Within GGA-PBE, a neutral phosphorus vacancy defect (v_P) (site 2 of 2) in Ga₄P₃As (P-4m2) (cell size N_atoms = 32) is found to have an average outward displacement of the defect's nearest neighbors of -0.121 Å and a maximum displacement of a host atom from its unrelaxed position of 0.133 Å. An arsenic dopant on a silicon site (As_Si) in C₃Si (P3m1) (1 out of 9) was studied in GFN1-xTB (tight binding), where its theoretical widest DOS gap near the Fermi level EF equals 0.806 eV and its theoretical gap between the highest occupied and lowest unoccupied levels equals 0.000 eV. A nitrogen dopant on an oxygen site (N_O) (site 1 of 4) in CuCdMg₄O₆ (P2/m) (16.7% N doping) was studied in PW91 (remark: doubtful: the moment doesn't fit the electron count, so bands are partly filled on this k-mesh), where its total spin magnetic moment of the cell equals 1.881 Bohr magnetons and its highest spin moment of any atom equals 0.784 Bohr magnetons. A free-standing 2D crystal of MoSSe (P3m1) (3-layer) was studied in HSE06@PBE, where its theoretical direct band gap equals 2.014 eV. the CaSrPBr (110) surface (P4/mmm) (thickness t = 12.3 Å) was studied in GGA-PBE, where its VBM depth below vacuum equals 3.34 eV. Within GGA-PBEsol, the 4H-germanium (0001) surface (13.3 Å film with H-terminated surfaces) is found to have a VBM depth below vacuum of 4.25 eV. Within GGA-PBE, a neutral Sb vacancy in a sheet of SbP (under +4.5% of biaxial strain in its plane, 32-atom cell) is found to have a vertical distance between the top and bottom atoms of 2.909 Å, an average outward displacement of the defect's nearest neighbors of 0.085 Å and a maximum displacement of a host atom from its unrelaxed position of 0.670 Å. When Co (β (HCP), P63/mmc) is measured, the mean surface energy is 2.1 J/m². Within GGA-PBE, the (0001) surface of hcp Co (P63/mmc) (10.1 Å film) is found to have a surface energy σ of 2.13 J/m^2.